Calculated properties

Within DFT (r2SCAN), a Si vacancy near the interface of SiO2 on relaxed Si0.5Ge0.5(001) (1.8 Å into the Si0.5Ge0.5 from interface 2, at a site bonded to 1 Ge + 1 O + 2 Si) (remark: one site in one model; not converged with the cell's size; the same calculation in HSE06 missed its lab check) is found to have an effective correlation energy U for defect charge q = -1 of 0.45 eV.
adsorbed atomic I on Si-terminated NbSi₂(101̄2) precovered with 16.3 × 10¹⁴ F atoms/cm² (1.53 nm² of surface per periodic cell) was studied in optB88-vdW//rev-vdW-DF2 (remark: the same calculation in rev-vdW-DF2 missed its lab check on clean surfaces; the surface itself rearranges; the layer rearranges into a higher form than its reference, and a lower one may exist; the layer has a lower arrangement that the search missed; may include a further rebuilding of the surface), where its ΔE_ads (negative for stable adsorption) equals -1.64 eV and its change in adsorption energy relative to the clean surface (positive = weaker binding) equals 1.13 eV.
a single adsorbed carbon atom on the uncovered (100) facet of c-TaN in its distorted geometry was studied in rev-vdW-DF2 (remark: the adatom is metastable, as it's lower once it enters or rearranges the surface; a soft, vacancy-free slab, unlike the real crystal), where its minimum adatom–N distance in the ground-state adsorption geometry equals 1.38 Å, its Δz from the clean surface's topmost atom, at the most stable binding site equals 0.34 Å, its q_Bader at the most stable adsorption site equals -0.68 e and its absolute Hirshfeld spin moment of the adatom at its most stable site equals 0.00 μ_B.
Within LAK on r2SCAN geometries, a Zn atom (bonded to 3 O and 1 H; to 4 O without the defect; 1.82 Å from the defect) at an O vacancy holding one H (charge +1; as H on metal; the missing O was bonded to 2 In and 2 Zn; nearest metals Zn at 1.9 Å, Zn at 1.9 Å, In at 2.1 Å, In at 2.5 Å and Zn at 3.7 Å) in amorphous mixed oxide of indium, gallium and zinc in the atomic proportions 3:1:1 (remark: such values missed their lab check; a learned potential made the glass) is found to have a ⁶⁷Zn quadrupole coupling C_Q (eQV_zz/h) of 29.3 MHz.
Within DFT (r2SCAN), an O atom (bonded to 2 In and 1 Zn; 2.92 Å from the defect) at an O vacancy holding two H (charge 0; as two H on metals; the missing O was bonded to 2 In and 1 Zn; nearest metals Zn at 1.9 Å, In at 2.2 Å, In at 2.4 Å, Zn at 3.2 Å and In at 3.4 Å) in a-InZnO (In:Zn = 5:1) (remark: such values missed their lab check; a learned potential made the glass; the structure isn't a minimum in HSE06; the sign means little, as η is near 1) is found to have a ¹⁷O quadrupolar coupling constant C_Q of 4.41 MHz and a η (EFG) of 0.94.
An O atom (bonded to 2 Si at 1.61 Å with an angle of 140°; 3.6 Å from the defect's centre; 3.0 Å into the amorphous SiO2 from the interface) at a Si dangling bond (backed by three Si, a centre of the Pb family) with added SH (charge 0; 0.3 Å into the amorphous SiO2 from the interface) in a stack of model 3 of the SiO₂/Si(001) interface was studied in HSE06 ΔSCF (remark: atoms' shifts narrowly missed their lab check; one small model of the interface), where its O 1s chemical shift relative to the same atom in the absence of the defect equals -0.18 eV.
Cu on Zn's site in zinc-blende ZnS (F-43m) (net spin 1 μB at charge 0 and 0 μB at charge -1) was studied in DFT (r2SCAN) (remark: this method missed its lab check), where its (0/-1) level relative to the valence band maximum equals 0.72 eV and its (0/-1) level's depth below the conduction band minimum equals 1.99 eV. Experimentally, ZnS (zinc blende, F-43m) has a defect level above the valence band of 1.2 eV (for Cu, acceptor).
Within PBEsol ΔSCF on r2SCAN+rVV10 geometries, a surface Zn atom (bonded to 3 O, and to O of the adsorbate; level with the adsorbate-free surface's top heavy atom) beside intact adsorbed EtOH on wurtzite (B4) ZnO with a bare (101̄0) surface (coverage = 0.75/nm2) (remark: its calibration, in a metal, may not carry over) is found to have a Zn 2p3/2 core ionization energy (relative to the vacuum level of the surface with no adsorbate, calibrated using one experimental peak) of 1026.24 eV.
Within ωB97M-V/C-PCM//B3LYP-D4, aqueous HO₂⁻ oxidizing the Si-Si bond of the SiGe model cluster Si(OH)₃-Si(SiH₃)₂GeH₃ (3 additional explicit water molecules, 1 M etchant, stepwise oxidation) (remark: this method missed its lab check; the change with temperature is unreliable) is found to have a base-10 logarithm of the per-bond Eyring rate in s⁻¹ at 80 °C and an etchant concentration of 1 mol L⁻¹ of 7.5.
the second transition state in the aqueous cleavage of the Si-O bond of Si(OH)F2-OSi(OH)3 (a cluster model of SiO2) by HO2⁻ (keeping its O-O bond) (3 further explicit waters, etchant at 1 mol/L, associative path; at this point: Si-O forms) was studied in ωB97M-V/SMD//B3LYP-D4, where its Wiberg bond order between the central Si and the leaving O equals 0.57, its net atomic charge of the silicon centre from intrinsic atomic orbitals equals 1.90 e, its charge of the departing O atom in the intrinsic atomic orbital basis equals -1.02 e and its WBI(Si–O, forming) equals 0.21.
The complex formed by an Al-on-La substitution and a N-on-O substitution in A-type La₂O₃ (defect charge 0, S = 1/2, O position (6 × La, d_avg = 2.73 Å), ~Cs point symmetry) was studied in r2SCAN on HSE06 geometries (remark: this charge is never the stable one), where its total spin population on the Al atoms equals 0.00 electrons, its total spin population on the La atoms equals 0.05 electrons, its total spin population on the N atoms equals 0.87 electrons and its total spin population on the O atoms equals 0.08 electrons.
Within r2SCAN+rVV10, the etch step *Al + *OH + HI(g) → *Al-I + H2O(g) (HI turning OH into H2O) on amorphous Al2O3 with 7.2 OH per nm² (1.11 nm² cell) (remark: one patch of a glass that a learned potential made; other bonds change too; the surface is metastable, as it has a lower form) is found to have a bond distance of the new Al–I bond in the final state of 2.54 Å.
Within optB86b-vdW on r2SCAN geometries, dissolved Cu in RuSi (Pm-3m) (rich limits set by the pure elements or spontaneous vacancies, ignoring other compounds) (remark: the same calculation in r2SCAN missed its lab check; may not be converged with the cell's size; this route is in doubt) is found to have an activation energy for Si-vacancy-mediated diffusion at equilibrium under Ru-rich conditions, referenced to the most stable site of 2.25 eV and an equilibrium activation energy Q for diffusion via Si vacancies in the Si-rich limit, measured from its lowest-energy site of 2.86 eV.
An unsupported (100) film with a thickness of 0.73 nm, made of osmium silicide (OsSi) (Pm3̄m) (5 atomic layers, Si-terminated on both sides, T = 300 K, transport along [011]) was studied in PBEsol + non-self-consistent spin-orbit coupling on rescaled r2SCAN geometries (remark: not checked against measurements; a lower magnetic state may have been missed; functionals differ widely on its moments), where its G_ball/W equals 7.88 G₀/nm, its ballistic conductance normalised to cross-sectional area equals 0.831 ×10¹⁵ S/m², its Sharvin conductance per unit area relative to the bulk value equals 2.43 and its (σ/τ)/(σ/τ)_bulk at equal constant τ equals 0.940.
Within binary-encounter-Bethe (BEB) theory on G0W0 levels//ωB97X-D3(BJ), gaseous RuI(CO)3 (name: tricarbonyliodoruthenium) (remark: not checked against measurements) is found to have a k_ion (Maxwellian electrons, kBT = 2 eV) of 1e-15 m³/s, a k_ion (Maxwellian electrons, kBT = 3 eV) of 6.6e-15 m³/s, a k_ion (Maxwellian electrons, kBT = 5 eV) of 3.5e-14 m³/s and a k_ion (Maxwellian electrons, kBT = 10 eV) of 1.5e-13 m³/s.
A Re-on-Be substitution in alpha-BeO was studied in DFT (r2SCAN), where its Re–O nearest-neighbour bond length for charge -3 equals 2.00 Å, its off-center distance of the Re dopant, charge state -3 equals 0.31 Å, its Re–O nearest-neighbour bond length for charge -4 equals 1.96 Å, its off-center distance of the Re dopant, charge state -4 equals 0.46 Å, its Re–O nearest-neighbour bond length for charge -5 equals 2.00 Å and its off-center distance of the Re dopant, charge state -5 equals 0.46 Å.
Within r2SCAN+rVV10//rev-vdW-DF2, N(CH₃)₂ ligand loss, Al(N(CH₃)₂)3* → Al(N(CH₃)₂)2* + N(CH₃)₂*, on the Al/Sc-terminated Al₃Sc(111) surface carrying 6.9 preadsorbed Cl atoms per nm² (2.03 nm² of surface per periodic cell) (remark: the same calculation in rev-vdW-DF2 missed its lab check on clean surfaces' barriers; the layer rearranges into a higher form than its reference, and a lower one may exist) is found to have an energy barrier for the surface reaction from the adsorbed initial state of 0.54 eV.
Within HSE06 on r2SCAN geometries, an O atom (bonded to 2 Ga and 1 Zn; 3.13 Å from the defect) at an O vacancy holding two H (charge +2; as one H on metal and a hydroxyl; the missing O was bonded to 3 Ga; nearest metals Ga at 1.6 Å, Ga at 2.6 Å, Ga at 3.0 Å, Ga at 3.3 Å and Ga at 3.3 Å) in a-GaZnO (Ga:Zn = 5:1) (remark: such values missed their lab check; a learned potential made the glass) is found to have a ¹⁷O quadrupolar coupling constant C_Q of 4.88 MHz.
A surface In atom (bonded to H and 3 As; 0.1 Å below the adsorbate-free surface's top heavy atom) beside the adsorbed product of the step H2 → H* + H* (H2 dissociates at a bond to H) on clean InAs(110) (coverage = 0.64/nm2) was studied in r2SCAN+rVV10 (remark: the product may have lower forms), where its r(In-H) equals 1.73 Å, its smallest bonded In–As distance equals 2.63 Å and its length of the longest indium–arsenic bond equals 2.75 Å.
Within r2SCAN on HSE06 geometries, the complex formed by an In-on-Hf substitution and a N-on-O substitution in m-HfO₂ (charge +1, spin 1/2, on the O site with 3 Hf at a mean 2.08 Å, about C1 symmetry, nucleus: Hf with 6 O at 2.05 to 2.24 Å and 1 N at 2.25 Å, 2.25 Å from the atom with the most spin) is found to have an integrated spin magnetization in the atom's Voronoi volume of -0.006 electrons.
an O vacancy with added F near the interface of Al2O3 on Al0.25Ga0.75N(0001) (1.1 Å into the amorphous Al2O3 from interface 2, the N face, (000-1), of Al0.25Ga0.75N against Al2O3) was studied in DFT (r2SCAN) (remark: one site in one model; the defect moves or rebonds away from this site; not checked against measurements), where its F binding energy (positive if bound) relative to interstitial F 5.2 Å into amorphous Al₂O₃, Fermi level at mid-gap of Al₀.₂₅Ga₀.₇₅N equals 2.73 eV and its F passivation (binding) energy vs. interstitial F at 5.2 Å depth in amorphous Al₂O₃, EC − EF = 0 in Al₀.₂₅Ga₀.₇₅N, positive if bound equals -0.16 eV.
The band of the O-H stretch of hydrogen-bonded OH bonded to Si (the lower in wavenumber of 2 such; one mode per cell) at the reacting site after the step Mg-O-H* + Hf(NMe2)4 → Mg-O-Hf(NMe2)3* + HNMe2 (earlier: MgCp2 binds at O-H and loses Cp as CpH, then H2O replaces the grafted group's Cp with OH, releasing CpH) on α-cristobalite SiO₂(101) surface with 4.9 single silanol groups per nm² (cell covering 1.6 square nanometres) was studied in rev-vdW-DF2 (remark: such values missed their lab check in r2SCAN+rVV10; the product may have lower forms), where its harmonic wavenumber equals 2670 cm-1.
Within binary-encounter-Bethe (BEB) theory on G0W0 levels//ωB97X-D3(BJ), gaseous Ge(OH) (name: hydroxogermanium) (remark: this method missed its lab check) is found to have a total electron-impact ionization cross section at the peak of 5.96 Å².
Within optB88-vdW//rev-vdW-DF2, the reaction Al(CH3)2Cl* → Al(CH3)Cl* + CH3* on Al/Ni-terminated NiAl(110) precovered with 3.0 Me-amd per nm² (1.64 nm² cell, Me-amd: N,N'-dimethylacetamidinate) (remark: the same calculation in rev-vdW-DF2 missed its lab check on clean surfaces' barriers; it binds differently on the clean surface; the clean surface's cell may differ in width) is found to have an ETS(covered) − ETS(clean), both relative to the gas phase of 1.21 eV.